Crystal  Space group  System  Theory  Displacement u_⊥ from the bulk lattice site (normal to the vicinal plane, positive outwards) [angstrom]  Mean signed deviation of bond lengths from their bulk values [%]  ε_d − E_F (occupied states only) [eV]  Local magnetic moment [Bohr magnetons]
Co  Fm-3m  step along [010] on the (100) surface, unreconstructed, one layer high, from the vicinal (401) surface with terraces 6.9 Å wide, for the Co atom with 9 neighbours within 2.94 Å  DFT-PBEsol  0.01  -0.5  -2.10  1.75